DFT results

The (11-20) surface plane of C1 Si6 Sn1 (R3m, No. 160) (7.5 Å film) was studied in DFT (LDA), where its density of states within about 0.2 eV of the Fermi level equals 0.214 states/eV per atom.
Within DFT-PBE, the (110) surface of half-Heusler MgPtSb (F-43m) (11.2 Å film) is found to have a density of states within about 0.2 eV of the Fermi level of 0.407 states/eV per atom.
Within DFT-PBEsol, the (001) surface plane of intermetallic Au4Ag (C2/m, No. 12) (18.4 Å film) is found to have a density of states within about 0.2 eV of the Fermi level of 0.300 states/eV per atom.
The (100) surface plane of intermetallic Cu3Al2 (C2/m, No. 12) (7.1 Å film) was studied in DFT-PBEsol, where its density of states within about 0.2 eV of the Fermi level equals 0.344 states/eV per atom.
the manganese vanadium silicide MnVSi2 (P2_1, No. 4) was studied in DFT-PBEsol, where its density of states within about 0.2 eV of the Fermi level equals 0.803 states/eV per atom, its spin polarisation near the Fermi level equals 2.54 % and its largest spin moment on one atom equals 0.677 μB.
A sheet of NbWS4 (Cm) (1 layer) was studied in DFT (LDA), where its density of states within about 0.2 eV of the Fermi level equals 0.467 states/eV per atom.
Within DFT-PBE, the (100) surface plane of calcium manganese germanide CaMn2Ge2 (I4/mmm, No. 139) (5.9 Å film) is found to have a density of states within about 0.2 eV of the Fermi level of 0.667 states/eV per atom, a spin polarisation near the Fermi level of -27.14 % and a largest spin moment on one atom of 3.213 μB.
Within DFT-PBEsol, the (100) surface plane of titanium platinum silicide TiPtSi2 (Pmn2_1, No. 31) (3.6 Å film) is found to have a density of states within about 0.2 eV of the Fermi level of 0.792 states/eV per atom.
the zirconium titanium niobium nitride ZrTiNb2N4 (C2/m, No. 12) was studied in rev-vdW-DF2, where its density of states within about 0.2 eV of the Fermi level equals 0.346 states/eV per atom.
Within DFT-PBE, the (110) surface of HfTiN2 (P4/mmm) (4.4 Å film) is found to have a density of states within about 0.2 eV of the Fermi level of 0.539 states/eV per atom.
The (010) surface of HfZr2Ni3Al3 (Amm2) (11.9 Å film) was studied in DFT-PBE, where its density of states within about 0.2 eV of the Fermi level equals 0.695 states/eV per atom.
A (11-20) film of In2PAs (about 10 Å thick ({110} on the underlying cubic axes), with Ga for the outermost In) was studied in RPBE, where its density of states within about 0.2 eV of the Fermi level equals 0.546 states/eV per atom.
Within DFT-PBE, the (100) surface plane of titanium silicide TiSi (Cmmm, No. 65) (10.9 Å film) is found to have a density of states within about 0.2 eV of the Fermi level of 0.635 states/eV per atom.
Within WC, the (001) surface plane of B20 CrSi (4.5 Å film) (remark: doubtful) is found to have a density of states within about 0.2 eV of the Fermi level of 0.579 states/eV per atom.
The (11-20) surface of CoNiGeSi3 (R3m) (3.8 Å film) was studied in DFT-PBEsol, where its density of states within about 0.2 eV of the Fermi level equals 0.514 states/eV per atom.
Within DFT-PBE, the (111) surface plane of intermetallic LuIn3 (Pm-3m, No. 221) (7.7 Å film) (remark: doubtful) is found to have a density of states within about 0.2 eV of the Fermi level of 0.556 states/eV per atom.